First-principles data

At the r2SCAN-L level, Na substituting for Ca in CaPt4Si2 [P42/mnm] (1 in 4) shows a density of states within about 0.4 eV of the Fermi level of 0.417 states/eV per atom.
At the HSE06 level, a neutral O vacancy (V_O) (next to 2 Hf and 1 Sn) in Hf₂SnSrO₆ [R3] (30-atom cell, μ_i = μ_i(pure element)) shows a formation energy of 5.38 eV.